Interstitial Pt in beta-Si3N4 (P63/m) (charge +1, spin 1/2, about Ci symmetry, nucleus: N with 3 Si at 1.77 Å and 1 Pt at 2.40 Å, 2.4 Å from the atom with the most spin, mean of 4 alike) was studied in HSE06, where its principal ¹⁴N hyperfine value (smallest in size) equals 13.7 MHz, its principal ¹⁴N hyperfine value (middle in size) equals 13.8 MHz, its principal ¹⁴N hyperfine value (largest in size) equals 26.1 MHz and its core-polarization part of the isotropic ¹⁴N hyperfine coupling equals -3.69 MHz.